First-principles data

| compound | symmetry | theory | shear modulus of elasticity [GPa] | Young's modulus (Y) [GPa] |
|---|---|---|---|---|
| Al1 Cu1 Se4 Sn1 | I-4, #82 | DFT-r2SCAN | 23 | 57 |
| N6 Nb3 Zr1 | P21/m, #11 | DFT-r2SCAN | 129 | 333 |
| Cu2 In2 S5 Zn1 | I-42d, #122 | r²SCAN+rVV10 | 28 | 75 |
| Ca3 Ge3 Pd1 | Cmcm, #63 | DFT-r2SCAN | 38 | 95 |